DFT results

At the r²SCAN level, the (112) surface of Cu5Al6 [Immm] shows an electron work function of 4.49 eV.
According to r²SCAN, the (201) surface of Nb3Ga2 [P4/mbm] has an electron work function of 4.47 eV.
At the r²SCAN level, the (102) surface of MnSi2 [P4/mmm] shows an electron work function of 4.57 eV.
According to r²SCAN, the (112) surface of Y2Zn3 [Immm] has an electron work function of 3.54 eV.
At the r²SCAN level, the Ta2TiB2(211) surface [P4/mbm] shows an electron work function of 3.95 eV.
At the r²SCAN level, the PdSr2Ge3(110) surface [Fmmm] shows an electron work function of 3.40 eV.
According to r²SCAN, the RhAcSr(001) surface [Pmmn] has an electron work function of 2.31 eV.
At the r²SCAN level, the Co2Fe5(10-14) surface [R-3m] shows an electron work function of 4.12 eV.